crystal  symmetry  system  method  remark  ionization potential [eV]
Cd4MnS4Se  I-4  (100) surface, 9.2 Å film  HISS  -  6.41
RbC  Pnma  (010) surface, 4.7 Å film  DFT-PBEsol  -  2.82
HgGaTeI  P3m1  two-dimensional crystal, 2 layers thick  mBEEF  doubtful  5.15
ordered Mg$_{0.6}$Hg$_{0.4}$Se(100) surface  I$\bar{4}$m2  thickness t = 6.4 Å  DFT (r2SCAN)  -  5.43